transition-state theory on r²SCAN+rVV10 run on hydroxylated rutile-phase SnO2(110) bearing 4.7 terminal and 4.7 bridging OH groups per nm², reaction O-ZnMe* + H2O → O-Zn(OH)* + CH4 (co-reactant's ligand exchange; following O-H* + ZnMe2 → O-ZnMe* + CH4; the grafted Zn is bonded to one O and one OH of the surface), periodic surface cell, 1.29 nm² (remark: this method missed its lab check on barriers; sensitive to the slab's thickness) finished: log10[k(400 °C)/s⁻¹], starting from the adsorbed state = 4.7
transition-state theory on HSE06-D3(BJ)//r²SCAN+rVV10 with a CCSD(T) cluster correction run on α-cristobalite SiO2(101) terminated by 4.9 non-geminal single silanol groups per nm², reaction O-VCl3* + H2O → O-VCl2(OH)* + HCl (co-reactant's ligand exchange; following O-H* + VCl4 → O-VCl3* + HCl; the grafted V is bonded to one O and one OH of the surface), periodic surface cell, 1.63 nm² (remark: r2SCAN+rVV10 missed its lab check on barriers; the products lie above the transition state) finished: log10[k(400 °C)/s⁻¹], starting from the adsorbed state = 6.8